Computed values

Within PET-OMAD-S (machine-learned potential), BeAg2SnTe4 (space group #121) (+1.5% [100]/[001] shear strain) is found to have a wavenumber of the lowest-lying optical phonon at the Brillouin zone centre (negative if imaginary) of 40.78 cm-1. LaPbO2Br (space group #107) ((001) biaxial strain, ε = +2%) was studied in r2SCAN meta-GGA, where its wavenumber of the lowest-lying optical phonon at the Brillouin zone centre (negative if imaginary) equals 57.50 cm-1, its mean electronic dielectric constant ε∞ equals 4.547, its static refractive index n(0) averaged over directions equals 2.132 and its birefringence Δn (ne − no) equals -0.129. Within GGA-PBEsol, weberite-type La3TaO7 (+1% uniaxial deformation along [100], cell otherwise fixed) is found to have a wavenumber of the lowest-lying optical phonon at the Brillouin zone centre (negative if imaginary) of -38.67 cm-1, a mean electronic dielectric constant ε∞ of 4.910 and a static refractive index n(0) averaged over directions of 2.216. Within PET-OMat-S (machine-learned potential), FePt2Ni (space group #123) (+1% (001) biaxial strain, out-of-plane dimension fixed) is found to have a wavenumber of the lowest-lying optical phonon at the Brillouin zone centre (negative if imaginary) of 92.66 cm-1. YPd6Zn (space group #123) was studied in GGA-PBEsol, where its wavenumber of the lowest-lying optical phonon at the Brillouin zone centre (negative if imaginary) equals 97.14 cm-1, its phonon-limited in-plane resistivity ρab at room temperature equals 23.09 μΩ·cm, its c-axis resistivity due to electron-phonon scattering at room temperature equals 24.05 μΩ·cm, its electron-phonon interaction constant lambda equals 0.325 and its electron mean free path at room temperature equals 6.513 nm. CrMn2Ga (space group #225) ((001) biaxial strain, ε = -1.2%) was studied in PET-OMat-S (machine-learned potential), where its wavenumber of the lowest-lying optical phonon at the Brillouin zone centre (negative if imaginary) equals 152.8 cm-1. Within PET-OMat-S (machine-learned potential), MgIn8 (space group #139) is found to have a wavenumber of the lowest-lying optical phonon at the Brillouin zone centre (negative if imaginary) of 29.53 cm-1. Within PET-OMat-S (machine-learned potential), PdZnIn4 (space group #123) is found to have a wavenumber of the lowest-lying optical phonon at the Brillouin zone centre (negative if imaginary) of 64.45 cm-1.